Computed values

At the TASK level, the oxygen vacancy with 2 neighboring O replaced by 2 N near the interface between amorphous SiO2 and amorphous InGaZnO4 (model 2) (6.6 Å from interface 1 on the amorphous InGaZnO4 side) (remark: one site in one model; one charge is only metastable; the glass itself may hold the carrier; involves a charge at which two N have bonded as N2 or its anion; includes a wider rearrangement of the stack; an unsure charge correction; the same calculation in HSE06 missed its lab check) shows an Et − Ev (+6/+5), a-InGaZnO4 of 2.51 eV.